{"formula": "amorphous Zr2Al2O7", "case": "reaction Zr-O + NH3 → Zr-NH2 + H-O of one molecule with one Zr-O bond, at the bond with the lowest transition state found", "xc": "PBE0-D3(BJ) on r²SCAN+rVV10 geometries", "remark": "barely checked against measurements; a learned potential made the glass; probably about 0.2 eV too low, to judge by coupled cluster on molecules; the search is unsure in glasses with a metal; the attacked bond doesn't fully break", "activation energy Ea from the lowest-energy pre-reaction state at the bond [eV]": 1.24}
{"formula": "clean TiN(100) surface", "case": "etch step CF4(g) → CF3 (on 2 Ti) + F (on 1 Ti) (CF4 breaking its C-F bond), 1.16 nm² slab cell", "xc": "r²SCAN+rVV10", "remark": "not checked against measurements", "activation barrier relative to the adsorbed state [eV]": 0.92, "saddle-point energy relative to the separated reactants [eV]": 0.59, "reverse reaction barrier [eV]": 3.18, "largest cumulative energy rise between any state and a later one on the reaction pathway [eV]": 0.92}